Calculations on Sr2CdO2I2 (C2/m) with r²SCAN+rVV10 yield a vt (polycrystal) of 1.832 km/s and a θD from elastic constants of 207.2 K. Calculations on RuCoSi (P4/nmm) with PBEsol yield a vt (polycrystal) of 3.371 km/s and a θD from elastic constants of 492.5 K. With PBEsol, we obtain for BaVO2H (P4/mmm) a vt (polycrystal) of 3.705 km/s and a θD from elastic constants of 532.6 K. Calculations on La2CoIr3B4C2 (P4_2/mcm) with MACE-MPA-0 (machine-learned potential) yield a vt (polycrystal) of 2.494 km/s and a θD from elastic constants of 356.4 K. Calculations on Sc2CoAl (P4/mmm) with LDA yield a vt (polycrystal) of 3.080 km/s and a θD from elastic constants of 406.0 K. Calculations on Ta2NbW5 (Amm2) with PET-OMAD-S (machine-learned potential) yield a vt (polycrystal) of 2.167 km/s and a θD from elastic constants of 286.0 K. Calculations on TiV2Co (Immm) with PBEsol yield a vt (polycrystal) of 3.202 km/s and a θD from elastic constants of 457.8 K. Calculations on SrFeCr2O8 (P-3m1) with PBEsol yield a vt (polycrystal) of 2.743 km/s and a θD from elastic constants of 380.2 K. Calculations on K2AgAuS2 (C2/m) with PBEsol yield a vt (polycrystal) of 1.426 km/s and a θD from elastic constants of 159.1 K. With PBEsol, we obtain for Hf2Co2Pt (P4/mbm) a vt (polycrystal) of 1.924 km/s and a θD from elastic constants of 261.8 K. With PET-OMat-S (machine-learned potential), we obtain for Ta8Ni3Pt (I4/m) a vt (polycrystal) of 2.250 km/s and a θD from elastic constants of 297.2 K. With HSE06, we obtain for EuLi4P3 (P4/mmm) a vt (polycrystal) of 3.249 km/s and a θD from elastic constants of 412.5 K. Calculations on ordered Cd0.25Mg0.75O (Pmm2) with PBEsol yield a vt (polycrystal) of 3.055 km/s and a θD from elastic constants of 436.7 K. With MACE-MPA-0 (machine-learned potential), we obtain for TaV3Co4Ge4 (Cm) a vt (polycrystal) of 2.760 km/s and a θD from elastic constants of 389.7 K. Calculations on Ga2Al2P3Sb (R3m) with r2SCAN yield a vt (polycrystal) of 3.516 km/s and a θD from elastic constants of 411.9 K. Calculations on BeAg2SiS4 (P1) with PET-OMAD-S (machine-learned potential) yield a vt (polycrystal) of 2.321 km/s and a θD from elastic constants of 293.3 K. With r2SCAN, we obtain for Hf2MnPt9 (P4/mmm) a vt (polycrystal) of 2.291 km/s and a θD from elastic constants of 304.8 K. With r2SCAN, we obtain for Bi2ScS4Cl (C2/m) a vt (polycrystal) of 1.955 km/s and a θD from elastic constants of 224.2 K. With PBEsol, we obtain for Sc2Se2Te (Immm) a vt (polycrystal) of 2.492 km/s and a θD from elastic constants of 278.0 K. With PET-MAD-S 1.6 (machine-learned potential), we obtain for Hf2Zr2Pt3Au (P1) a vt (polycrystal) of 1.691 km/s and a θD from elastic constants of 211.0 K. With PBEsol, we obtain for TiCr2Ag9 (P4/mmm) (on the lattice of TiCr2Pt9) a vt (polycrystal) of 2.210 km/s and a θD from elastic constants of 304.6 K. With PBEsol, we obtain for Ga2SiSe (I-42d) a vt (polycrystal) of 2.774 km/s and a θD from elastic constants of 323.3 K. With PET-OMat-S (machine-learned potential), we obtain for ordered AgBS0.5Se1.5 (P1) (P1 order with 50% unlike pairs) a vt (polycrystal) of 2.064 km/s and a θD from elastic constants of 260.8 K. Calculations on Cr4IrCoSi2 (P-4m2) with PBEsol (remark: doubtful) yield a vt (polycrystal) of 2.876 km/s and a θD from elastic constants of 425.6 K. With PET-OMAD-S (machine-learned potential), we obtain for ordered Ta0.5Nb0.5W3 (Amm2) a vt (polycrystal) of 2.367 km/s and a θD from elastic constants of 313.0 K. Calculations on ordered In0.5Al0.5P0.5Sb0.5 (P-4m2) with r2SCAN yield a vt (polycrystal) of 2.714 km/s and a θD from elastic constants of 298.7 K. With r2SCAN, we obtain for Zr2MnPt9 (P4/mmm) a vt (polycrystal) of 2.358 km/s and a θD from elastic constants of 312.9 K. Calculations on Ti2Nb4Ni9 (C2/m) with PBEsol yield a vt (polycrystal) of 2.561 km/s and a θD from elastic constants of 366.5 K. With PBEsol, we obtain for Mg2Ta2O7 (C2/m) a vt (polycrystal) of 2.257 km/s and a θD from elastic constants of 318.0 K. Calculations on Rh4BiP3S4 (P1) (P1 order with 42% unlike pairs) with PET-OMAD-S+D3(BJ) (machine-learned potential) yield a vt (polycrystal) of 3.455 km/s and a θD from elastic constants of 459.6 K. Calculations on ScLiAlSn (Pmmm) with r2SCAN yield a vt (polycrystal) of 3.536 km/s and a θD from elastic constants of 434.1 K. Calculations on Mn2Co4AlSn (R-3m) (on the lattice of Mn2Co4AlGe) with PBEsol yield a vt (polycrystal) of 3.642 km/s and a θD from elastic constants of 541.8 K.